Computed values

formula  space group  theory  average distance from the V site to its 14 nearest neighbors [angstrom]
VNiSi3  P2/m  DFT (PBEsol)  2.889